Simulation summary

Compound & Symmetry & Theory & Result & observed \\
\hline
CsTh2Te6 & Amm2 & r2SCAN+rVV10 & density 6.59 g/cm³; energy above competing phases -54 meV/atom; cohesive energy 4.47 eV/atom; states at Fermi level 0.09 per eV per atom & - \\
RuLi2ONCl5 & Pmn21 & r2SCAN & density 2.76 g/cm³; energy above competing phases 25 meV/atom; cohesive energy 3.56 eV/atom & - \\
BeMgF4 & Cmcm & r2SCAN & density 2.70 g/cm³; cohesive energy 5.12 eV/atom & - \\
NaIrH2F6 & C2/m & r2SCAN & density 4.41 g/cm³; energy above competing phases 95 meV/atom; cohesive energy 3.65 eV/atom & - \\
ZnLi2SiO4 & Pc & r2SCAN+rVV10 & density 3.53 g/cm³; energy above competing phases -39 meV/atom; cohesive energy 5.17 eV/atom & - \\
SbTeI & R3m & r2SCAN+D4 & density 5.58 g/cm³ & SbTeI (orthorhombic): density 5.96 g/cm³ (X-ray density) \\
Pt3Pd3Ti2 & P63/mmc & r2SCAN & density 13.93 g/cm³; energy above competing phases -13 meV/atom; cohesive energy 5.65 eV/atom; states at Fermi level 0.20 per eV per atom & - \\
ZnPtY2 & Fm-3m & r2SCAN & density 8.39 g/cm³; energy above competing phases 41 meV/atom; cohesive energy 4.69 eV/atom; states at Fermi level 0.45 per eV per atom & - \\